Simulation summary

* CoPtTiW (space group Pmmm): r²SCAN lattice parameter a 3.672 angstrom, cell length b 3.860 angstrom, lattice parameter c 3.948 angstrom, density ρ 14.41 g/cm³, mean nearest-neighbour (NN) spacing 2.664 angstrom, mean separation ⟨d⟩ between platinum and its 12 closest neighbors 2.707 angstrom
* CsRbTlInO4 (space group P2/m): GGA-PBEsol (remark: without LO-TO splitting) highest-frequency Γ mode without LO–TO splitting 455 cm^-1
* BiOPSr4 (space group I4mm): r²SCAN (remark: without LO-TO splitting) highest-frequency Γ mode without LO–TO splitting 320 cm^-1
* HfMoS3Te (space group P3m1), cell parameters taken from TiMoS3Te: rVV10 lowest zone-center optical phonon frequency (negative if imaginary) 25.90 cm^-1
* NiO3Si (space group R-3), uniaxial strain ε = -1.5% along [0001]: MACE-MPA-0 (machine-learned potential) lowest zone-center optical phonon frequency (negative if imaginary) 166.2 cm^-1
* AsF3 (space group Pna21), pressure: 3 GPa: rVV10 calculated minimum direct band gap 4.899 eV
* orthorhombic tridymite (O2Si) (space group C2221): r²SCAN lowest zone-center optical phonon frequency (negative if imaginary) 51.81 cm^-1
* CaF6Pd (space group Fm-3m), under biaxial strain of +1% in the (111) plane: r²SCAN E_strained − E_unstrained 0.460 meV per atom, average in-plane stress (tensile positive) 0.416 GPa
* Au2Ta3 (space group I4/mmm): HSE cell volume per atom 17.5 A^3/atom
* CuSnSbTe (space group R3m): r²SCAN formation energy from the elements -0.09 eV atom⁻¹
* HfNZr (space group Cmmm): r2SCAN-L near-Fermi-level density of states (DOS, window half-width ≈ 0.2 eV) 0.439 states/eV per atom
* CGeSi2 (space group P63mc), under biaxial strain of -1.5% in the (0001) plane: r2SCAN+D3(BJ) calculated bandgap energy 0.00 eV
* NbRuB (space group P-62m): MS1 (remark: doubtful: it includes the strain energy of another functional's geometry) formation energy from the elements -0.53 eV atom⁻¹
* BeCd2ZnTe4 (space group R3m), +3% biaxial strain in the (0001) plane: GGA-PBEsol cell volume per atom 30.6 A^3/atom
* AsNiSe (space group Pmn21): GGA-PBEsol near-Fermi-level density of states (DOS, window half-width ≈ 0.4 eV) 0.491 states/eV per atom, G_VRH 52.86 GPa, Hill Young's modulus E_H 138.3 GPa, maximum phonon frequency at Γ (simulation cell) 265.6 cm^-1, Poisson's ratio (Voigt–Reuss–Hill average) 0.308, longitudinal sound velocity v_l (polycrystalline) 5.192 km/s
* MnPt5 (space group Cmmm), biaxially strained by +2% in the (010) plane, cell otherwise fixed: PBEsol+DMFT max. long-lived d moment (PM state) 4.042 μ_B, largest instantaneous d-shell moment m_inst 4.134 μ_B
* AuCuSn (space group I4/mmm), under biaxial strain of +0.5% in the (001) plane: HSE calculated bandgap energy 0.00 eV
* CuGaSn (space group F-43m): MS-B86bl formation energy from the elements -0.07 eV atom⁻¹
* tetra-auricupride (AuCu), uniaxial strain ∥ [001]: -2.4%, transverse dimensions constant: HSE calculated bandgap energy 0.00 eV
* Ta3Nb5Au2 (space group Amm2), at 8 GPa: HSE calculated bandgap energy 0.00 eV
* PdAuAgSn (space group I-4m2): LDA cell volume per atom 16.9 A^3/atom
* AlAsIn3P3 (space group Amm2): MACE-MPA-0 (machine-learned potential) cell volume per atom 25.7 A^3/atom
* AlAuSe2 (space group P-4m2): r2SCAN+rVV10 calculated bandgap energy 0.23 eV
* AuCu2La3Mg3Zn3 (space group Imm2): GGA-PBEsol compression modulus 65 GPa